Al (Fm-3m), randomly placed As atoms on Al sites, 12.0 per 100 lattice sites | PBEsol | typical nearest-neighbor distance d(As–As): 3.23 Å | typical nearest-neighbor distance from As to Al: 2.69 Å | typical nearest-neighbor distance d(Al–Al): 2.80 Å
rhodium metal (Fm-3m), arsenic atoms randomly occupying rhodium lattice sites, 12.0 for every 100 atomic sites of the perfect crystal | PBEsol | typical nearest-neighbor distance d(As–As): 3.10 Å | typical nearest-neighbor distance from As to Rh: 2.51 Å | typical nearest-neighbor distance d(Rh–Rh): 2.64 Å